Calculated properties

AlN, Hf–Mg defect pair (Hf_Al–Mg_Al), charge +1, spin 1/2, about Cs symmetry, nucleus: Al with 4 N at 1.87 to 1.91 Å, 1.91 Å from the atom with the most spin, mean of 2 alike by HSE06 → ²⁷Al quadrupolar coupling constant 5.96 MHz, asymmetry parameter of the electric-field-gradient (EFG) tensor 0.38, atomic spin population (Voronoi partitioning) -0.004 electrons, s-orbital spin population in the atom's PAW sphere -0.003 electrons, Np↑ − Np↓ in the atom's PAW sphere -0.005 electrons, d-projected spin magnetization within the atom's PAW sphere 0.004 electrons
corundum (Al2O3), interstitial Co, charge +1, spin 1, about S6 symmetry, nucleus: Al with 6 O at 1.83 to 2.03 Å, 2.81 Å from the atom with the most spin, mean of 6 alike by DD-PBE0 on HSE06 geometries → ²⁷Al quadrupolar coupling constant 2.02 MHz, atomic spin population (Voronoi partitioning) -0.002 electrons